compound  space group  functional  V/N [Å³/atom]
S2ScY  R-3m  r²SCAN  19.4
NiMn12Cl21F5  P1  r2SCAN+U+rVV10  21.3
Hg6Te7Tl2  P-421m  r²SCAN  36.5
Ni6SbSn  Pmm2  r²SCAN  12.5
Lu3MgC  Pm-3m  r²SCAN  22.5
CuLaPt  P63/mmc  r²SCAN  21.5
YCo2B6  C2/m  GGA-PBE  8.9
KPd3  Pm-3m  r²SCAN  18.0
Cu2MgO4Tl2  I4/mmm  r2SCAN+rVV10  16.4
Al4Pt4Y  P4/nmm  r²SCAN  16.6
RaPdI6  R-3  r2SCAN+rVV10  37.5
Cd2MgTl  Fm-3m  r²SCAN  24.2